First-principles data

r2SCAN+U+rVV10 predicts that AgFe2Cl6 (C2) has a μ_0M_s of 0.052 T.

r2SCAN+rVV10 gives Rb2EuCl5 (Pnma) a μ_0M_s of 0.30 T.

r²SCAN predicts that Eu3Re2O10 (C2/m, No. 12) has a μ_0M_s of 1.15 T and a spin polarization at the Fermi level of 100 %.

r2SCAN+rVV10 gives K3InNp2S6 (C2/m, No. 12) a μ_0M_s of 0.30 T.

r2SCAN+U+rVV10 predicts that Cu2RhBr6 (C2/m) has a μ_0M_s of 0.054 T and a spin polarization at the Fermi level of -100 %.

r²SCAN gives Fe3Pd3Pt2 (Pmmm, No. 47) a μ_0M_s of 1.20 T and a spin polarization at the Fermi level of -45 %.

r²SCAN gives Zr2Pd3Al (P6_3/mmc, No. 194) a μ_0M_s of 0.15 T and a spin polarization at the Fermi level of 0.0 %.

r2SCAN+U predicts that Ag2NiInF8 (P2/m, No. 10) has a μ_0M_s of 0.068 T and a spin polarization at the Fermi level of 100 %.

r2SCAN+U gives Ca8Fe5W3O24 (P-1) a μ_0M_s of 0.35 T and a spin polarization at the Fermi level of -100 %.

r2SCAN+U predicts that Cr2PaSbO8 (I-4m2, No. 119) has a μ_0M_s of 0.29 T.

r²SCAN predicts that La8Rh3Ir2 (C2/m, No. 12) has a μ_0M_s of 0.012 T and a spin polarization at the Fermi level of 17 %.

r²SCAN gives MgMoNi14 (P4/mmm, No. 123) a μ_0M_s of 0.45 T and a spin polarization at the Fermi level of -77 %.